First-principles data

Nb in Im-3m, point defect Be_i | r2SCAN | partial charge on beryllium from Bader analysis 0.05 e | local magnetic moment on Be 0 μ_B | defect relaxation volume 13.1 Å³ | minimum Be-Nb distance 2.21 Å
wurtzite AlN in P6_3mc, B_Al–Be_Al complex, charge -1, atom: Be with 4 N at 1.79 to 1.98 Å, part of the defect | r2SCAN | ground-state q_Bader(Be) 1.70 e
Nb2N in P-31m, Be_i migration | r2SCAN | Bader charge of Be in the lowest-energy configuration 0.41 e | Be magnetic moment in the lowest-energy configuration 0 μ_B | relaxation volume in the lowest-energy state 7.8 Å³ | minimum Be-Nb distance in the ground state 2.25 Å | minimum Be-N distance in the ground state 2.58 Å
MoP in P-6m2, Be migration by the interstitial mechanism | r2SCAN | Bader charge of Be in the lowest-energy configuration 1.47 e | Be magnetic moment in the lowest-energy configuration 0 μ_B | relaxation volume in the lowest-energy state 6.2 Å³ | minimum Be-P distance in the ground state 2.02 Å | minimum Be-Mo distance in the ground state 2.46 Å
NbC in Fm-3m, Be diffusing by the vacancy mechanism, on Nb's site, paired with a vacancy of Nb | r2SCAN | Bader charge on Be at the saddle point 1.67 e | magnetic moment of Be at the transition state 0 μ_B | V_rel (saddle point) -2.0 Å³ | closest Be-C contact in the saddle-point configuration 1.80 Å
β-Ga2O3 in C2/m, Be_Ga–Ca_Ga complex, charge 0, on the Ga site with 4 O at 1.84 to 1.87 Å and the Ga site with 6 O at 1.94 to 2.08 Å, atom: Be with 4 O at 1.57 to 1.72 Å, part of the defect | r2SCAN | ground-state q_Bader(Be) 1.73 e